Calculated properties

## ruthenium monosilicide (RuSi) (space group P6_3/mmc), at 4.5 GPa
r²SCAN results
density of states within about 0.2 eV of the Fermi level: 0.457 states/eV per atom
enthalpy relative to the P213 structure: 280.7 meV/atom